Computed values

With r2SCAN with semicore states, we obtain for an O atom (bonded to 3 In at 2.03 to 2.24 Å) in a-In–Ga–Zn–O with cation ratio In:Ga:Zn = 5:1:6 (undefected host, quenched structure no. 6) (remark: such values missed their lab check; a learned potential made the glass) a quadrupole coupling C_Q of ¹⁷O of 4.59 MHz. Calculations on the reaction SiH3CH3* → CH3* + SiH3* on Si-terminated TaSi2(10-12) precovered with 7.9 CH3O per nm² (1.53 nm² cell) with harmonic transition-state theory on optB88-vdW//rev-vdW-DF2 (remark: the same calculation in rev-vdW-DF2 missed its lab check on clean surfaces' barriers; the surface itself rearranges; the layer rearranges into a lower form than its reference; an adsorbed state may be short-lived; it may split as it lands; the layer has a lower arrangement that the search missed; the barrier may be too high, as the path starts above the reactants' lowest state; counts from the reactant's rearranged layer; the top may be too high, as its layer is in a higher form than the reactant's; the search may have missed a lower arrangement of the layer; may include a further rebuilding of the surface) yield a log10 of the forward rate constant in s⁻¹ (200 °C) of -29.2, a log10 of the forward rate constant in s⁻¹ (300 °C) of -22.3 and a log10 of the forward rate constant in s⁻¹ (400 °C) of -17.5. With r2SCAN meta-GGA, we obtain for Ta on Zn's site in wurtzite ZnO [P63mc] (in its lowest form at each charge) (remark: not checked against measurements) a lowest principal value of the elastic dipole (positive if it expands the crystal) (charge +3, Fermi level at the valence band top) of 13.9 eV, a middle principal value of the elastic dipole (positive if it expands the crystal) (charge +3, Fermi level at the valence band top) of 20.9 eV and a highest principal value of the elastic dipole (positive if it expands the crystal) (charge +3, Fermi level at the valence band top) of 20.9 eV. With DFT (PBEsol), we obtain for Sc+P co-substituted Hf0.5Zr0.5O2 with the tetragonal P42/nmc structure (cation-site fractions: 6.25% Sc, 6.25% P) (σ = 0, single SQS configuration, Hf14Zr14Sc2P2O64) (remark: the same calculation in r2SCAN+rVV10 missed its lab check; the tetragonal cell is distorted, and is tetragonal only on average) an energy relative to the polar Pca21 phase of -80.4 meV per formula unit. With r2SCAN meta-GGA, we obtain for the complex formed by a Ge dopant on a Si site and a vacant N site in beta-silicon nitride (lowest formation energy configuration for each q) (remark: its two charges lie on unlike sites or axes; not checked against measurements) a transition level above valence band (+1/0) of 1.95 eV, a pressure coefficient of the transition level's height above the valence band (+1/0) of -4 meV/GPa and a pressure coefficient of the transition level's depth below the conduction band (+1/0) of 19 meV/GPa. With DFT (PBEsol), we obtain for the band of the antisymmetric deformation of CH3 bonded to Al (2 modes per cell) at the reacting site before the step AlMe2* → AlMe* + Me* (earlier: AlMe3 monomer dissociates at its bond to Me) on clean Ru(0001) (slab model with a cell area of 1.0 nm²) (remark: not checked against measurements; one Me had left the Al atom beforehand, which the equation doesn't show; other bonds also changed, which the equation doesn't show) an infrared intensity (per cell, field normal to the surface) of 0.0 km/mol. With HSE06 hybrid DFT, we obtain for the complex formed by a La dopant on a Hf site and a vacant O site in monoclinic hafnium oxide (lowest formation energy configuration for each q) (remark: not checked against measurements) a relaxation volume (charge +1, Fermi level at the valence band top) of 8.4 Å³, a relaxation volume (charge +1, Fermi level at the conduction band bottom) of 8.4 Å³, a slope of the formation energy with tensile biaxial strain in the (001) plane (charge +1, Fermi level at the valence band top) of -130 meV/% and a slope of the formation energy with tensile strain under uniaxial stress along [100] (charge +1, Fermi level at the valence band top) of -7 meV/%. Calculations on rock-salt BaO with 2 Mg for Ba in 16 formula units (one quasi-random cell, stress-free, space group Cm, pseudocubic axes a ≤ b ≤ c) with PBEsol on r2SCAN+rVV10 geometries (remark: this method missed its lab check) yield an optical permittivity along a of 4.19, an optical permittivity along b of 4.19 and an optical permittivity along c of 4.21. Calculations on S bound to the O vacancy in tetragonal iridium oxide [No. 136] with RPBE on rescaled r2SCAN geometries (remark: not checked against measurements) yield a log10 of the vacancies per host atom needed to trap half of the S (100 °C) of -69.4, a log10 of the vacancies per host atom needed to trap half of the S (400 °C) of -38.6 and a log10 of the vacancies per host atom needed to trap half of the S (800 °C) of -24.2. Calculations on gaseous CuCl(NH3) (name: amminechlorocopper) with G0W0@ωB97X-D3(BJ)//ωB97X-D3(BJ) (remark: not checked against measurements) yield a binding energy of occupied level 1 (counted from the highest, with levels of like energy grouped) of 8.9 eV, a binding energy of occupied level 2 (counted from the highest, with levels of like energy grouped) of 9.0 eV, a binding energy of occupied level 3 (counted from the highest, with levels of like energy grouped) of 9.9 eV, a binding energy of occupied level 4 (counted from the highest, with levels of like energy grouped) of 10.6 eV, a binding energy of occupied level 5 (counted from the highest, with levels of like energy grouped) of 11.0 eV and a binding energy of occupied level 6 (counted from the highest, with levels of like energy grouped) of 15.0 eV. Calculations on the reaction In-O + NH3 → In-NH2 + H-O of one molecule with one In-O bond in amorphous InGaZnO4 (at one 2.13 Å bond picked as typical, with the attacked In bonded to 5 O, and the leaving O to 1 Ga, 2 Zn and 1 In at angles of 110°, 114° and 116° to the bond) with rev-vdW-DF2 on r2SCAN+rVV10 geometries (remark: barely checked against measurements; a learned potential made the glass; other bonds change too; probably about 0.2 eV too low, to judge by coupled cluster on molecules; the search is unsure in glasses with a metal; includes the molecule's move from another atom, where it may react more easily) yield an activation barrier (from the molecule's lowest state beside the bond) of 2.12 eV. Calculations on the etch step XeF2(g) → F (on 1 Zn) + XeF (on 1 S) (XeF2 breaking its Xe-F bond) on bare zinc-blende ZnS(110) (1.22 nm² cell) with r2SCAN+rVV10 yield a F-Xe distance at the transition state (a bond that the reaction breaks) of 2.42 Å and a lower bound on the transition state's imaginary frequency of 114 cm-1. Calculations on the formation of ring-opened SiOCH(CH2N(CH3)2)(CH3)* from cyclo[CH(CH3)CH2N(CH3)2SiO]* on Ni(111) with harmonic transition-state theory on r2SCAN+rVV10//rev-vdW-DF2 (remark: the same calculation in rev-vdW-DF2 missed its lab check on barriers; the surface itself rearranges; further bonds break past the saddle) yield a log10 of the forward rate constant in s⁻¹ (200 °C) of -14.3, a log10 of the forward rate constant in s⁻¹ (300 °C) of -9.6, a log10 of the forward rate constant in s⁻¹ (400 °C) of -6.3 and a log10 of the backward rate constant in s⁻¹ (300 °C) of -8.4. With r2SCAN+rVV10//rev-vdW-DF2, we obtain for SiCl4 adsorbed on Si-terminated CoSi2(111) precovered with 0.7 iPr-dad per nm² (1.49 nm² cell, iPr-dad: 1,4-diisopropyl-1,4-diazabutadiene) (remark: the same calculation in rev-vdW-DF2 missed its lab check on clean surfaces) an adsorption energy (negative if bound) of -0.53 eV. Calculations on the cleavage of the Al–Sb bond by HCl in water for the Al(OH)2(H2O)-SbH2 cluster model of AlSb (pathway with the new ligand coordinating to the metal first, 3 additional explicit waters, preformed etchant complex at 1 mol/L) with r2SCAN-D4/SMD//B3LYP-D4 (remark: this method missed its lab check; includes the metal's uptake of water; the metal may hold too few waters) yield a Gibbs energy of the reactant complex relative to the separated reactants (25 °C) of -29.0 kJ/mol, a Gibbs energy of the second transition state relative to the separated reactants (Al-Sb breaks, 25 °C) of 7.9 kJ/mol, a Gibbs energy of the second intermediate relative to the separated reactants (with the bond broken and a new group other than water on the metal, 25 °C) of -25.5 kJ/mol and a Gibbs energy of the third transition state relative to the separated reactants (H transfer, 25 °C) of -25.3 kJ/mol. With r2SCAN meta-GGA, we obtain for Mn at the Σ5 twist boundary on the (001) plane of bcc Mo (solute coverage 1.01 atoms/nm²) (remark: this method missed its lab check) a segregation energy from its most stable site in bulk Mo (negative if bound) (most stable site) of -0.45 eV. With ωB97M-V//r2SCAN+rVV10, we obtain for AlMe2(OiPr) adsorbed on bare GaN(10-10) (coverage 1.01 per nm², reacted: split into AlC4H10O (on Ga and N) and CH3 (on Ga), 1 Al-C bond opened) (remark: not checked against measurements; counts from the monomer, though the vapour can be largely dimers; other products may be lower) a reactive adsorption energy from the gas (negative if exothermic) of -4.25 eV. With LAK on r2SCAN geometries, we obtain for a Ga atom (bonded to 5 O at 1.87 to 2.13 Å) in amorphous In-Ga-Zn oxide (In:Ga:Zn = 1:4:1) (defect-free, quenched sample 5) (remark: such values missed their lab check; a learned potential made the glass) a quadrupole coupling C_Q of ⁷¹Ga of -13.3 MHz. Calculations on initially bare 4H-SiC(11-20), after adsorbing 18.6 H per nm² (1.07 nm² cell) with r2SCAN+rVV10 (remark: a rebuilt layer, which a real surface needn't reach; this method missed its lab check on level shifts) yield a highest occupied level of the slab's upper half (relative to vacuum) of -5.58 eV and a lowest unoccupied level of the slab's upper half (relative to vacuum) of -2.20 eV. Calculations on a Si dangling bond (backed by two O and one Si) with added F near the interface of SiO2 on Si(001) (model 2) (0.9 Å into the amorphous SiO2 from interface 1) with r2SCAN meta-GGA (remark: one site in one model; the defect moves or rebonds away from this site; the site was built around H, so may be tight; a lower structure may be missing; not checked against measurements) yield a binding energy (positive if bound) relative to a free F atom (Fermi level at the VBM of Si) of 5.04 eV, a binding energy (positive if bound) relative to a free F atom (Fermi level at mid-gap of Si) of 5.42 eV and a binding energy (positive if bound) relative to a free F atom (Fermi level at the CBM of Si) of 5.79 eV. With DFT (PBEsol), we obtain for polar orthorhombic (Pca21) HfO2 with S on 3.12% of the anion sites (stress-free, Hf32O62S2 cell, uniform polarization reversal with oxygen crossing the cation planes, through Pbcm) (remark: the same calculation in r2SCAN+rVV10 missed its lab check; real films switch at far lower fields) an intrinsic coercive field from the path's steepest slope (forward) of 14.4 MV/cm and an intrinsic coercive field from the path's steepest slope (backward) of 14.4 MV/cm. Calculations on Zn interstitial at the As core of the perfect 60° dislocation in cubic gallium arsenide [No. 216] (Burgers vector 1/2⟨110⟩, line along ⟨110⟩, glide plane (111), core structure: glide set, with a 5/7 ring and a single period, one defect per 16.0 Å of line) with dielectric-dependent r2SCAN hybrid on r2SCAN geometries (remark: the same calculation in r2SCAN missed its lab check in Si; the core shifts or is rebuilt, so it depends on the defects' spacing) yield a binding energy to the dislocation (positive if they attract, Fermi level at mid-gap, charge 0 at the core and +2 in the bulk) of 2.15 eV. Calculations on Ir diffusing by the vacancy mechanism in cubic rhodium aluminide [No. 221] (substitutional on the Rh site, paired with V_Rh) with RPBE on r2SCAN geometries (remark: not checked against measurements) yield a solute-vacancy binding energy (positive if they attract) of 0.09 eV. Calculations on La_i in amorphous GeO2 (most stable site in each amorphous cell, cell-averaged) with DD-PBE0 on r2SCAN geometries (remark: not checked against measurements; a learned potential made the glass) yield a transition level above valence band (+3/+1) of 3.89 eV.